Calculated properties

* wurtzite-type Al0.75Sc0.25N substituted with magnesium on 12.5% of the cation sites and compensating nitrogen vacancies on 4.17% of the nitrogen sites, fully relaxed Al30Sc12Mg6N46 supercell, one special quasi-random structure: GGA-PBEsol (remark: the same calculation in r2SCAN+rVV10 missed its lab check) electromechanical coupling kt² 25.7 %
* α-cristobalite SiO2(101) with 4.9 single silanols per nm², C atom (in C8H12Ir; bonded to H, 2 C and Ir; one of 4 alike) of the adsorbed product of the step O-H* + Ir(EtCp)(cod) → O-Ir(cod)* + EtCpH (cod = 1,5-cyclooctadiene), coverage 0.61 per nm²: PBEsol ΔSCF on r2SCAN+rVV10 geometries (remark: not checked against measurements; the product may have lower forms) core-level C 1s binding-energy shift (relative to C bonded to H, 2 C and Ir in gaseous Ir(EtCp)(cod), 1.43, 1.44 and 2.23 Å from its heavy neighbours) -0.04 eV
* In2O3 in the amorphous state, In atom (with a share of the trapped electrons; neighbours O at 2.12, 2.17, 2.23 and 2.30 Å; nearest metal In at 3.02 Å; 2.59 Å from the defect) at interstitial H (charge -1; as a hydroxyl; nearest metals In at 2.6 Å, In at 2.7 Å, In at 2.7 Å, In at 2.8 Å and In at 2.9 Å): HSE06 on r2SCAN geometries (remark: such values missed their lab check, which had only other elements; a learned potential made the glass; it may ionize in a larger cell; metals trap two of the electrons, and in HSE06 such forms are almost never as stable as charge +1) quadrupole coupling C_Q of ¹¹⁵In -215 MHz, field-gradient asymmetry η 0.61
* MoP in P-6m2, free-standing 1.75 nm thick (0001) film, 11 atomic layers, both faces Mo-terminated, 300 K, current along [11-20], by projection on atomic spheres: r²SCAN share of the ballistic conductance (layer 1 from the top, Mo) 17.2 %, share of the ballistic conductance (layer 2 from the top, P) 0.7 %, share of the ballistic conductance (layer 3 from the top, Mo) 17.9 %, share of the ballistic conductance (layer 4 from the top, P) 1.0 %, share of the ballistic conductance (layer 5 from the top, Mo) 12.8 %, share of the ballistic conductance (layer 6 from the top, P) 1.1 %
* isolated slab with 8 metal-atom layers built from bulk ferroelectric Pca21 ZrO2 in the (101) orientation, bulk P along [001], NH3 surface density of 1 per 37 Å² on each of the two faces: r2SCAN+rVV10 (remark: not checked against measurements) energy of the crystal that it was cut from relative to the bulk monoclinic (P21/c) phase 34.8 meV per cation
* Y-substituted perovskite SrTiO3 (1 Y_Ti + 1 H_i per 8 f.u.), lowest-energy config. found, stress = 0, SG P1, pseudocubic a ≤ b ≤ c, single domain, 0 K, const. strain: r2SCAN+rVV10 with PBEsol's Born charges and ε∞ (remark: this method missed its lab check; the cell is polar, so this may be a frozen ferroelectric's response; omits the quantum motion that keeps real SrTiO3 non-polar) lowest principal static permittivity 34.0, middle principal static permittivity 68.0, highest principal static permittivity 90.6
* the reaction SiH* → H* + Si* on Si-terminated tetragonal MoSi2(112): r2SCAN+rVV10//rev-vdW-DF2 (remark: the same calculation in rev-vdW-DF2 missed its lab check; the surface itself rearranges; the saddle is mainly another motion than the bond's breaking) activation barrier from the adsorbed reactant 0.53 eV
* O-site N dopant in amorphous InGaZnO (In/Ga/Zn = 1/3/2), oxygen position formerly bound to one gallium (1.82 Å) and three zinc atoms (1.99, 2.00, 2.02 Å): HISS (remark: a learned potential made the glass; not checked against measurements, and a related check on crystals missed; one site in one model) reaction energy of filling the O vacancy (negative if favourable) (from ½N2, charge 0 when empty and -1 when filled, Fermi level at the conduction band minimum) -0.50 eV, reaction energy of filling the O vacancy (negative if favourable) (from ½N2, charge +2 when empty and -1 when filled, Fermi level at the conduction band minimum) -1.61 eV
* gas-phase reaction SnCl3(NEt2) → SnHCl3 + EtN=CHMe: transition-state theory on ωB97M(2)//PBE0-D3(BJ) (remark: not checked against measurements) log10 of the high-pressure rate constant in s⁻¹ (200 °C) -12.2, log10 of the high-pressure rate constant in s⁻¹ (300 °C) -7.7, log10 of the high-pressure rate constant in s⁻¹ (400 °C) -4.6
* boron-doped HfO2 in the polar Pca2_1 phase, B on 12.5% of cation sites with compensating V_O on 3.12% of O sites, stress-free, one Hf28B4O62 SQS, monodomain, 1 = long axis, 3 = polarization direction with fluorite as the nonpolar reference: r²SCAN (remark: not checked against measurements) elastic constant C44 66 GPa, elastic constant C55 61 GPa, elastic constant C66 71 GPa
* isolated slab with 10 metal-atom layers built from bulk ferroelectric Pca21 Hf0.5Zr0.5O2 in the (101) orientation, adsorbate-free, polar along c, Hf and Zr ordered in alternate layers: r2SCAN+rVV10 (remark: not checked against measurements) mean bond length in cation layer 7 (counted from the polarization's positive face) 2.123 Å, mean bond length in cation layer 8 (counted from the polarization's positive face) 2.131 Å, mean bond length in cation layer 9 (counted from the polarization's positive face) 2.107 Å, mean bond length in cation layer 10 (counted from the polarization's positive face) 2.060 Å
* HCl adsorbed on the clean InAs(110) surface, molecularly adsorbed at 0.64 per nm²: HSE06-D3//r2SCAN+rVV10 (remark: the same calculation in r2SCAN+rVV10 missed its lab check) adsorption energy (negative if bound) -0.57 eV